Computed values

Calculations on Zn(C2H5N5)(CO3) (Pna2_1, #33) with an optimally tuned hybrid (PBE-based) yield a tuned percentage of short-range HF exchange of 38.6 % and a spread of the Wannier function used for tuning of 4.66 Å².

Calculations on hexagonal YGaO3 (P6_3cm, #185) with an optimally tuned hybrid (PBE-based) yield a tuned percentage of short-range HF exchange of 25.2 % and a spread of the Wannier function used for tuning of 1.01 Å².

Calculations on enargite-type Cu3PS4 with an optimally tuned hybrid (PBE-based) yield a tuned percentage of short-range HF exchange of 24.1 % and a spread of the Wannier function used for tuning of 3.52 Å².

With an optimally tuned hybrid (PBE-based), we obtain for ordered HgGe0.5Si0.5P2 (I-4, #82) a tuned percentage of short-range HF exchange of 19.3 % and a spread of the Wannier function used for tuning of 3.44 Å².